Ta2O5 (space group I4/mmm, tetragonal)
functional: SevenNet-0 (machine-learned potential)
total energy with respect to the Pmmn structure: 104.4 meV atom⁻¹